First-principles data

## gas-phase reaction CH3C(O)OH + Si(O)(OSiH3)3 → CH2C(O)OH + Si(OH)(OSiH3)3, second reactant: a molecular model of a non-bridging oxygen, which is an Si-O radical; surface modeled: silica
PBE0-D3(BJ)//ωB97X-D3(BJ) results
remark: not checked against measurements
reaction enthalpy at 298 K: -96.2 kJ/mol

## an adlayer of OH on Si/Ti-terminated C54-TiSi2(131) (axes a < b < c), 1.11 nm² cell
r2SCAN+rVV10//rev-vdW-DF2 results
remark: not checked against measurements; the surface itself rearranges; at best metastable in rev-vdW-DF2
mean formation energy per adsorbate (13.6 per nm², against H2O(g) and H2(g)): -1.05 eV
mean formation energy per adsorbate (14.5 per nm², against H2O(g) and H2(g)): -1.02 eV
mean formation energy per adsorbate (15.4 per nm², against H2O(g) and H2(g)): -0.91 eV

## amorphous multicomponent oxide with In, Ga and Zn cations in a mole ratio of 3:1:1, Zn atom (neighbours O at 1.97, 1.97, 1.99 and 2.11 Å; nearest metal In at 3.09 Å), quenched structure 3, no defects
r2SCAN results
remark: not checked against measurements; a learned potential made the glass
initial-state Zn 1s binding-energy shift (relative to its element's mean in the defect-free film): -0.12 eV

## amorphous Si3N4 with 4.3 NH2 and 4.3 NH per 100 Å² of surface, reaction [C5H7O2]* + Mo(MeCp)(CO)2(NO) → [C5H7O2]Mo(MeCp)(CO)(NO)* + CO (Mo(MeCp)(CO)2(NO) = dicarbonyl(methylcyclopentadienyl)(nitrosyl)molybdenum) at a full inhibitor layer of acetylacetone (enol) (bound by Hacac + NH2* → C5H7O2* + NH3; 3.4 per nm²), less one molecule per cell,, 1.16 nm² supercell
optB88-vdW//r2SCAN+rVV10 results
remark: not checked against measurements; an unconfirmed saddle; its edge-sharing tetrahedra may be unusually reactive; one patch of a glass that a learned potential made; the slab has a lower form
transition-state energy (relative to the separated reactants): 0.68 eV
activation barrier (from the adsorbed state): 1.71 eV

## gas-phase DI channel e⁻ + C2F5Br → 2e⁻ + CF3CFBr⁺ + F, parent molecule: bromopentafluoroethane
PBE0-D3(BJ)//ωB97X-D3(BJ) results
thermochemical threshold energy at 0 K: 13.63 eV

## bcc Mo Σ13 (510)[001] symmetric tilt grain boundary containing Al, one segregated atom for every 0.76 nm² of boundary
r2SCAN results
remark: not checked against measurements
free-surface segregation energy from a substitutional site in bulk Mo (negative if bound) (solute at its most stable site on either fracture surface): -1.30 eV

## an isolated pair of neutral Pd and Cd atoms, lowest electronic state found, classical scattering by the repulsive part of the potential, by centre-of-mass energy
scalar-relativistic MP2 results
remark: not checked against measurements
momentum-transfer cross section (at 100 eV): 5.27 Å²
momentum-transfer cross section (at 300 eV): 3.38 Å²

## vacancy-compensated B-doped Pca2₁ Hf0.5Zr0.5O2, B on 6.25% of cation sites and vacancies on 1.56% of O sites, unstressed, one Hf15Zr15B2O63 special quasi-random structure, single-domain, long axis labelled 1, positive 3 along the polarization relative to the fluorite parent phase
HSE06 results
remark: not checked against measurements
elastic constant C44: 76 GPa
elastic constant C55: 28 GPa
elastic constant C66: 90 GPa

## ZnO, point defect Sc_Zn
DD-RSH-CAM + a hydrogenic model with r2SCAN's band mass results
remark: less sure for a partly filled d or f shell; the host's gap may be too wide; this method missed its lab check
transition level above valence band (+1/0): 3.91 eV
transition level below conduction band (+1/0): 0.03 eV

## Gd:Hf0.5Zr0.5O2 in the antipolar Pbca phase, 6.25 cation% Gd, with compensating V_O on 1.56% of O sites, coherent with the (001) plane of the polar phase at -1% biaxial strain, in its own most stable orientation, one SQS supercell (Hf15Zr15Gd2O63)
r2SCAN+rVV10 results
remark: not checked against measurements
energy relative to the polar Pca21 film: -17.4 meV per formula unit

## gaseous TiCl3(OH), name: trichloro(hydroxo)titanium
ωB97M-V without VV10//ωB97X-D3(BJ) results
dipole moment: 2.50 D

## bare TiN(100), methoxytrimethylsilane adsorbed, 1.16 nm² cell
r2SCAN+rVV10 results
remark: not checked against measurements
molecular adsorption energy (negative if bound): -1.03 eV